First-principles data

We ran LDA (VWN) on Mo2 Rh3 Ru1 Si2 (#107) and found that its density of states within about 0.2 eV of the Fermi energy is 0.482 states/eV per atom.